Q: What does derived from AMSET without the carriers' screening of phonons (r2SCAN's bands fitted to HSE06's, with spin-orbit coupling), and from the phonons' Boltzmann equation (r2SCAN+rVV10) give for Bi2S2Te (space group R3m)?
A: The n-type zT_max at 600 K with κ_lat extrapolated from 300 K is 0.218.

Q: What does derived from AMSET without the carriers' screening of phonons (r2SCAN's bands fitted to HSE06's, with spin-orbit coupling), and from the phonons' Boltzmann equation (r2SCAN+rVV10) give for Rh2S3Sn3 (space group R-3)?
A: The n-type zT_max at 600 K with κ_lat extrapolated from 300 K is 0.21.

Q: What does derived from AMSET without the carriers' screening of phonons (r2SCAN's bands fitted to HSE06's, with spin-orbit coupling), and from the phonons' Boltzmann equation (r2SCAN+rVV10) give for InSiSe3 (space group P-31m)?
A: The n-type zT_max at 600 K with κ_lat extrapolated from 300 K is 0.14.

Task: estimate the derived from AMSET without the carriers' screening of phonons (r2SCAN's bands fitted to HSE06's, with spin-orbit coupling), and from the phonons' Boltzmann equation (r2SCAN+rVV10) result for ordered Mg0.75Zn0.25Te (space group P-43m).
Answer: n-type zT_max at 600 K with κ_lat extrapolated from 300 K 0.076

Q: What does derived from AMSET without the carriers' screening of phonons (r2SCAN's bands fitted to HSE06's, with spin-orbit coupling), and from the phonons' Boltzmann equation (r2SCAN+rVV10) give for LiInS2 (space group Pna21)?
A: The n-type zT_max at 600 K with κ_lat extrapolated from 300 K is 0.050.

Task: estimate the derived from AMSET without the carriers' screening of phonons (r2SCAN's bands fitted to HSE06's, with spin-orbit coupling), and from the phonons' Boltzmann equation (r2SCAN+rVV10) result for Cd2STe2Zn (space group Cmc21).
Answer: n-type zT_max at 600 K with κ_lat extrapolated from 300 K 0.161

Task: estimate the derived from AMSET without the carriers' screening of phonons (r2SCAN's bands fitted to HSE06's, with spin-orbit coupling), and from the phonons' Boltzmann equation (r2SCAN) result for BaCuLaTe3 (space group Pnma).
Answer: n-type zT_max at 600 K with κ_lat extrapolated from 300 K 0.325

Q: What does derived from AMSET without the carriers' screening of phonons (r2SCAN's bands fitted to HSE06's, with spin-orbit coupling), and from the phonons' Boltzmann equation (r2SCAN) give for alpha-As2BaZn2?
A: The n-type zT_max at 600 K with κ_lat extrapolated from 300 K is 0.3974.